Calculated properties

ZrHf3CN3 (space group #38) | rSCAN | density of states within about 0.2 eV of the Fermi level 0.253 states/eV per atom
CoSi (space group Immm), on the lattice of RuSi | DFT (r2SCAN) | density of states within about 0.2 eV of the Fermi level 0.506 states/eV per atom | mean Fermi velocity 3.555 10⁵ m/s | spin polarisation near the Fermi level -28.00 % | largest spin moment on one atom 0.726 μB
Pd2PtAg (space group #123) | hybrid DFT (HSE06) | density of states within about 0.2 eV of the Fermi level 0.903 states/eV per atom | mean Fermi velocity 3.944 10⁵ m/s | elastic constant C11 279.8 GPa | elastic constant C12 93.64 GPa | elastic constant C13 135.3 GPa | elastic constant C33 203.4 GPa
RhCu2Ga (space group #123) | AM05 | density of states within about 0.2 eV of the Fermi level 0.227 states/eV per atom | mean Fermi velocity 6.682 10⁵ m/s
Ti6NiAs2 (space group #189) | SCAN+rVV10 | density of states within about 0.2 eV of the Fermi level 0.741 states/eV per atom
TiCuGeSi (space group #129) | r²SCAN+SOC | density of states within about 0.2 eV of the Fermi level 0.489 states/eV per atom
Pd3AuZn4 (space group P4/mmm) | r²SCAN+SOC | density of states within about 0.2 eV of the Fermi level 0.242 states/eV per atom
ordered Ba0.5Ca0.5NbO3 (space group #225), at 7.5 GPa | hybrid DFT (HSE06) | density of states within about 0.2 eV of the Fermi level 0.195 states/eV per atom
AlTiSiN (space group #186) | DFT (LDA) | density of states within about 0.2 eV of the Fermi level 0.601 states/eV per atom
Hf2PSe2 (space group #166) | DFT (LDA) | density of states within about 0.2 eV of the Fermi level 0.294 states/eV per atom
YNb2Ge2 (space group #139) | hybrid DFT (HSE06) | density of states within about 0.2 eV of the Fermi level 0.237 states/eV per atom
Co2IrAl3 (space group #123) | PBEsol+SOC | density of states within about 0.2 eV of the Fermi level 0.383 states/eV per atom | largest spin moment on one atom 0.202 μB | largest orbital moment on one atom, in size 0.011 μB
ordered Ba0.5Sr0.25Ca0.25 (space group #216) | AM05+SOC | density of states within about 0.2 eV of the Fermi level 1.556 states/eV per atom
Ti3C2N (space group #164), on the lattice of Zr3C2N | DFT (LDA) | density of states within about 0.2 eV of the Fermi level 0.311 states/eV per atom
Ga3NPAs (space group #156) | DFT (r2SCAN) | density of states within about 0.2 eV of the Fermi level 0.065 states/eV per atom
Zr3SiSe (space group #63), +0.8% biaxial strain in the (001) plane | vdW-DF-cx | density of states within about 0.2 eV of the Fermi level 0.623 states/eV per atom
Hf3Te (space group #223) | hybrid DFT (HSE06) | density of states within about 0.2 eV of the Fermi level 0.870 states/eV per atom
NbWCN (space group #38) | AM05 | density of states within about 0.2 eV of the Fermi level 0.130 states/eV per atom
Fe5Ga (space group #65), -0.8% biaxial strain in the (001) plane | MS-PBEl | density of states within about 0.2 eV of the Fermi level 0.605 states/eV per atom | spin polarisation near the Fermi level -20.33 % | largest spin moment on one atom 2.571 μB
TiNi3Al2 (space group #123) | WC | density of states within about 0.2 eV of the Fermi level 0.817 states/eV per atom
Mg2TiAl (space group #123) | DFT (LDA) | density of states within about 0.2 eV of the Fermi level 0.536 states/eV per atom | mean Fermi velocity 3.980 10⁵ m/s
Zr2RuN3 (space group #164) | DFT (r2SCAN) | density of states within about 0.2 eV of the Fermi level 0.351 states/eV per atom | Drude plasma energy (mean over directions) 4.784 eV | Drude plasma energy (in the basal plane) 4.610 eV | Drude plasma energy (along c) 5.114 eV | resistivity times mean free path, ρλ (mean over directions) 12.26 10⁻¹⁶ Ω m² | resistivity times mean free path, ρλ (in the basal plane) 13.32 10⁻¹⁶ Ω m²
HfNbO4 (space group #119), at 16 GPa | DFT (r2SCAN) | density of states within about 0.2 eV of the Fermi level 0.601 states/eV per atom | Drude plasma energy (mean over directions) 2.965 eV | Drude plasma energy (in the basal plane) 3.338 eV | Drude plasma energy (along c) 2.022 eV | resistivity times mean free path, ρλ (mean over directions) 15.65 10⁻¹⁶ Ω m² | resistivity times mean free path, ρλ (in the basal plane) 14.13 10⁻¹⁶ Ω m²
Zr4PdAg (space group P4/mmm) | BLYP | density of states within about 0.2 eV of the Fermi level 0.528 states/eV per atom
Pd7In (space group #139), +3% uniaxial strain along [100], other dimensions held | v2-sregTM | density of states within about 0.2 eV of the Fermi level 1.274 states/eV per atom
Co2HfSi2 (space group I4/mmm), +2% biaxial strain in the (110) plane | DFT (r2SCAN) | density of states within about 0.2 eV of the Fermi level 0.433 states/eV per atom | energy relative to the unstrained cell 13.94 meV/atom | mean in-plane stress, positive in tension 8.287 GPa
Y3N2 (space group #166) | LDA (VWN) | density of states within about 0.2 eV of the Fermi level 0.660 states/eV per atom
SrLaCu2P2 (space group #164) | DFT (PBEsol) | density of states within about 0.2 eV of the Fermi level 0.356 states/eV per atom | shear modulus (Hill average) 58.19 GPa | Young's modulus (Hill average) 143.2 GPa | elastic constant C11 189.9 GPa | elastic constant C12 53.43 GPa | elastic constant C13 47.52 GPa
Mg3Cu3In (space group R-3m), on the lattice of Mg3Rh3In | DFT (PBEsol) (remark: doubtful) | density of states within about 0.2 eV of the Fermi level 0.322 states/eV per atom
Ag3Al (space group #194) | hybrid DFT (HSE06) | density of states within about 0.2 eV of the Fermi level 0.290 states/eV per atom
ZnLaYAl (space group #216) | rev-vdW-DF2 | density of states within about 0.2 eV of the Fermi level 0.821 states/eV per atom | mean Fermi velocity 2.871 10⁵ m/s
Ta3WCo2 (space group #42) | DFT (r2SCAN) | density of states within about 0.2 eV of the Fermi level 0.816 states/eV per atom